Simulation summary

Task: estimate the r2SCAN+D4 result for AcTeBr (Pnma, No. 62).
Answer: energy to give off solid Br 2.94 eV per atom and mass that the first step gives off as Br 18.4 %

Task: estimate the r2SCAN+rVV10 result for Zr2TeBr6 (C2/m, No. 12) (remark: the crystal is unstable).
Answer: energy to give off solid Br 1.42 eV per atom